According to DFT (r2SCAN), Rb2GeS3(010) surface (space group No. 12) has a surface formation energy of 0.17 J m⁻². At the Boltzmann equation in r²SCAN level, YTiNbO6 (space group P21/c) shows a wave-like tunneling fraction of the lattice thermal conductivity at 300 K from the Boltzmann transport equation with r2SCAN of 13.29 %, a ratio of largest to smallest principal lattice thermal conductivity at 300 K from the phonon Boltzmann equation at the r²SCAN level of 1.69, a minimum principal component of κph(300 K) from the BTE at the r²SCAN level of 3.56 W/mK, an average frequency-normalised phonon broadening at 300 K at the r2SCAN level of 2.0 % and a r2SCAN BTE lattice thermal conductivity at 300 K, averaged over x, y and z of 4.75 W/mK. According to DFT (r2SCAN), Sm2Fe4Co13 (space group R3m) (remark: 4f moments left out) has a maximum local magnetic moment of 3.00 μ_B, a saturation magnetisation μ_0M_s of 1.51 T, a magnitude of the spin polarisation of the Fermi-level density of states of 62 % and an energy advantage of parallel spin alignment over the best alternative arrangement of 84 meV per magnetic atom. According to r²SCAN0, K2NiF4-type Ca2SiO4 (space group I4/mmm) has a theoretical bandgap energy of 7.27 eV. According to DFT (r2SCAN), ErYAl2O6 (space group No. 26) has a crystal density of 6.69 g/cc and a decomposition energy ΔEd (compound minus competing phases) of 1 meV per atom. According to DFT (r2SCAN), LaScZn4 (space group No. 191) has a heat of formation of -0.42 eV atom⁻¹. At the DFT (r2SCAN) level, ZnAlON (space group No. 29) shows an ε_elec from r2SCAN of 4.10. According to Meep, on r²SCAN, SmNiSb2 (space group No. 129) has an extinction ratio of the wire grid at 365 nm of 23.5 dB and a transmittance of the wire-grid polariser at a wavelength of 365 nm of 65 %. At the G₀W₀@r²SCAN level, Mg2Cd2Te3Se (space group C2) shows a hole complexity factor (G0W0) of 1.1, a hole mass mh at the G_0W_0 level (min. over directions) of 0.47 m0, a G0W0 hole effective mass along the heaviest direction of 1.21 m0, an assured hole Fermi-surface complexity factor Nv*K* at the G₀W₀ level of 1.1 and an assured G0W0 hole DOS effective mass of 0.73 m0. According to DFT (r2SCAN), CrV2Te4 (space group No. 8) has a color coordinate difference a* − b* of 2.4. At the Boltzmann equation in the hybrid HSE06, with Ga's mass set to 52 level, CoGa2O4 (space group Fd-3m) (temperature: 300, mass of: Ga, mass: 52.0) shows an average phonon linewidth-to-frequency ratio at 300 K from the HSE06 Boltzmann transport equation with the mass of one element altered of 1.51 %, a wave-like tunneling fraction of κL at 300 K from the HSE06 Boltzmann transport equation with one element's atomic mass altered of 3.75 %, a 4ph share of the total scattering rate of heat-carrying phonons at 300 K (HSE06 phonon BTE, mass substitution on one element) of 2.9 % and a Λ50% of κL accumulation (300 K, BTE, HSE06, one element's mass changed) of 141.7 nm. According to r²SCAN with independent particles and HSE06's gap, where absorption reaches 1 per μm, YAlGeO5 (space group No. 55) (remark: by direct transitions alone, 0.12 eV above the indirect gap) has a photon energy at which the absorption coefficient reaches 1 μm⁻¹ of 6.19 eV. At the r²SCAN+rVV10 level, Zr4TaC4 (space group No. 87) (remark: the magnetic order is undecided) shows a magnetization M of 0.04 μ_B/atom. According to DFT-PBEsol, Ba3Ta4O12 (space group No. 229) (wavelength: 633, thickness: 10) has a CIELAB a* of -4, a b* color value (+ yellow, − blue) of -22, a chroma of 22, an integrated solar absorptance A_sol of an optically flat surface of 53 %, a luminous transmittance in daylight (10 nm film) of 97 % and a width of the photon-energy interval showing hyperbolic behaviour of 0.00 eV. At the r²SCAN+D4 level, NbO2I (space group No. 62) shows a κ_lat along the highest-conductivity axis (T = 300 K, r2SCAN+rVV10) of 11.8 W/mK. At the r²SCAN+rVV10 level, NaInSn2 (space group P212121) shows a crystal density of 5.28 g/cc, a decomposition energy ΔEd (compound minus competing phases) of 5 meV per atom and an energy of cohesion of 2.89 eV atom⁻¹. According to DFT (r2SCAN), Sc2Ni2Sn (space group No. 127) has a majority-minus-minority spin polarisation of the current of 0.00 %, a lowest intraband plasma frequency over all polarization directions of 3.11 eV, a maximum plasma frequency over all directions of 6.03 eV, a resistivity scaling figure of merit ρ0 × λ of 12.6 10⁻¹⁶ Ω m², a resistivity times electron mean free path along the axis where the product is smallest of 7.5 10⁻¹⁶ Ω m² and a ρ × λ (worst-case axis) of 19.1 10⁻¹⁶ Ω m². According to DFT (r2SCAN), TbCrO4 (space group I41/amd) has a heat of formation of -2.85 eV atom⁻¹. At the G0W0 with the Wannier-Mott model (from r²SCAN) level, Y2ZnS4 (space group No. 62) (remark: with the binding by the Wannier-Mott model) shows a theoretical G0W0+BSE optical gap of 3.84 eV and a lowest G₀W₀-BSE excitation energy at Q = 0 of 3.84 eV. At the hybrid DFT (HSE06) level, ZnMnAl4Se8 (space group No. 81) shows a theoretical bandgap energy of 3.27 eV. According to r²SCAN+rVV10 with the gap of HSE06, with independent particles, GdTiO3 (space group Pnma) has an optical constant k of the film at 193 nm of 0.27 and a Re(ñ) of the film at 193 nm of 2.67. At the r²SCAN+rVV10 level, ZnGa2GeN4 (space group No. 121) shows a crystal density of 6.12 g/cc, a decomposition energy ΔEd (compound minus competing phases) of 5 meV per atom and an energy of cohesion of 4.40 eV atom⁻¹. At the DFT (r2SCAN) level, Sc3Rh2Ge3 (space group No. 63) shows a magnetization M of 0.00 μ_B/atom. According to r²SCAN+U, NaCaMgFeSi4O12 (space group No. 5) has a heat of formation of -2.97 eV atom⁻¹. At the DFT (r2SCAN) level, SrAlGeH (space group No. 156) shows a crystal density of 4.02 g/cc, a decomposition energy ΔEd (compound minus competing phases) of -60 meV per atom and an energy of cohesion of 3.51 eV atom⁻¹. At the Boltzmann equation in r²SCAN level, Mg2Si2Sb3P (space group No. 5) shows a relative coherence contribution to the lattice thermal conductivity at 300 K (r2SCAN) of 0.34 %, a ratio of largest to smallest principal lattice thermal conductivity at 300 K from the phonon Boltzmann equation at the r²SCAN level of 1.07, a minimum principal component of κph(300 K) from the BTE at the r²SCAN level of 10.30 W/mK, an average frequency-normalised phonon broadening at 300 K at the r2SCAN level of 0.7 % and a r2SCAN BTE lattice thermal conductivity at 300 K, averaged over x, y and z of 10.63 W/mK. According to DFT (r2SCAN), double perovskite Sr2TbRuO6(11-1) surface has a surface formation energy of 1.19 J m⁻². According to DFT (r2SCAN), Y3Si6N11 (space group No. 100) has a shear modulus of elasticity of 102 GPa and a tensile modulus of 251 GPa. At the DFT (r2SCAN) level, BiAsTeSe2 (space group No. 160) shows a λ (r2SCAN, 0.1 holes/atom) of 0.69, a r2SCAN logarithmically averaged phonon energy ħω_log at a doping of 0.1 holes per atom of 6.9 meV, a superconducting critical temperature Tc at a hole doping of 0.1 per atom (anisotropic theory, r2SCAN) of 2.7 K and a r2SCAN superconducting transition temperature at a doping of 0.1 holes per atom of 2.5 K. According to DFT (r2SCAN), the (0001) surface of K6CoS4 (space group P63mc) (remark: may be polar) has a surface formation energy of 0.37 J m⁻². At the DFT (r2SCAN) level, ScCrVSe4 (space group Cm) shows a phonon mean free path at which the normalized cumulative κL reaches 0.5 (BTE with r2SCAN, T = 300 K) of 36.3 nm and a fractional four-phonon contribution to the inverse lifetime of heat-carrying phonons at 300 K from Boltzmann transport theory at the r2SCAN level of 3.8 %. At the hybrid DFT (HSE06) level, Cu2CdO4 (space group No. 88) shows a theoretical lowest direct bandgap of 1.75 eV and a theoretical electronic band gap Eg with SOC included of 1.75 eV.